DFT results

r2SCAN meta-GGA run on Al6P2AsSb3 (space group P3m1) finished: energy of formation = -0.41 eV/atom
r2SCAN meta-GGA run on Fe3PdB2 (space group Fmm2) finished: density = 8.259 g/cm³, mean distance to the nearest neighbour = 2.206 Å, lattice constant a = 4.362 Å, lattice constant b = 7.372 Å, lattice constant c = 7.393 Å, mean distance from the Pd site to its 15 nearest neighbours = 2.573 Å
DD-RSH-CAM run on K₂CaIBr₃ (space group Cm), +1% strain applied along the [010] axis finished: computed smallest direct gap = 6.228 eV
r2SCAN meta-GGA run on KAgAsCl₆ (space group C2) finished: computed band gap = 0.00 eV
r2SCAN meta-GGA run on TiFe2Co2Au (space group Imm2), +1% biaxial strain in the (001) plane (remark: doubtful) finished: net moment = 1.22 μB/atom
GGA-PBEsol run on In3Ga2Al2P7 (space group I-4m2) finished: transverse speed of sound in a polycrystal = 3.170 km/s, elastic Debye temperature = 373.1 K
r2SCAN meta-GGA run on Y₃PSe₂ (space group P3̄m1) finished: density = 5.346 g/cm³, mean distance to the nearest neighbour = 2.829 Å, lattice constant a = 4.043 Å, lattice constant c = 10.00 Å, mean distance from the Se site to its 6 nearest neighbours = 2.914 Å
SCAN+rVV10 run on YTi2AlC (space group P4/mmm) finished: energy of formation = -0.49 eV/atom
r2SCAN+SOC run on TaNbSi3As (space group Cm) finished: density of states within about 0.2 eV of the Fermi level = 0.522 states/eV per atom
AM05 run on Ba₂CaSnTe₄ (space group P2/m) finished: volume = 37.0 Å³/atom
HSE06 hybrid DFT run on Cu₂Ni (space group Cmcm), cell parameters taken from Cu₂Al finished: density of states within about 0.2 eV of the Fermi level = 0.251 states/eV per atom
MACE-MPA-0 (machine-learned potential) run on BaAuGe3 (space group I4mm) (remark: without LO-TO splitting) finished: top optical phonon = 170 cm-1
WC run on MgPtCu₂ (space group P4/mmm) finished: volume = 13.4 Å³/atom
r2SCAN meta-GGA run on In5PAs2Sb2 (space group C2/m), +6.75% shear strain between [001] and [010] finished: mean distance to the nearest neighbour = 2.789 Å, shortest distance from Sb to its first shell of neighbours = 2.914 Å, longest distance from Sb to its first shell of neighbours = 3.329 Å
GGA-PBEsol run on NbWB₂ (space group Amm2) finished: energy of formation = -0.66 eV/atom
r2SCAN meta-GGA run on La₆MoO₁₂ (space group R3̄), P = 8 GPa finished: change in volume = -5.275 %
SevenNet-l3i5+D3(BJ) (machine-learned potential) run on Ba₂Al₂Se₅ (space group P3̄m1) (remark: without LO-TO splitting) finished: top optical phonon = 454 cm-1
PET-OMAD-S (machine-learned potential) run on ReB2 (space group R-3m), +1.6% biaxial strain in the (10-10) plane, other dimensions held (remark: without LO-TO splitting) finished: top optical phonon = 902 cm-1
r2SCAN meta-GGA run on Ca₂Cu₂AsSb (space group P6̄m2), (101̄0) in-plane biaxial strain of -2.4% finished: lattice constant c = 7.899 Å, density = 5.352 g/cm³, mean distance to the nearest neighbour = 2.671 Å, shortest distance from Sb to its first shell of neighbours = 2.467 Å, longest distance from Sb to its first shell of neighbours = 2.482 Å, strain normal to the (10-10) plane = 1.288 %
GFN1-xTB (tight binding) run on In6NP4As (space group R3), +1% biaxial strain in the (0001) plane finished: lowest optical phonon at the zone centre (negative if imaginary) = 42.76 cm⁻¹
DFT-LDA run on W₃NbC₂N₂ (space group Pmm2), cell parameters taken from Ta₃NbC₂N₂ finished: density of states within about 0.2 eV of the Fermi level = 0.288 states/eV per atom
r2SCAN meta-GGA run on TaMoAsP (space group Imm2) finished: density = 10.00 g/cm³, mean distance to the nearest neighbour = 2.505 Å, lattice constant a = 3.308 Å, lattice constant b = 3.372 Å, lattice constant c = 11.39 Å, mean distance from the Mo site to its 6 nearest neighbours = 2.524 Å
r2SCAN meta-GGA run on alpha-PbO₂, sheared by +1.2% between the [001] and [100] axes finished: energy relative to the unstrained cell = 0.334 meV/atom, shear stress = 0.651 GPa
HSE03 run on CaGa₂SiN₄ (space group I4̄2m), P = 12 GPa finished: computed band gap = 3.31 eV